Calculated properties

formula  system  functional  remark  work function of the uncoated surface [eV]
bare Al(111)  ordered monolayer of the phosphonic acid C8H19O3P (R-PO(OH)2 → RPO3* + H2, R = octyl), 4.15 molecules per nm², 2 per cell  rev-vdW-DF2  not checked against measurements  4.23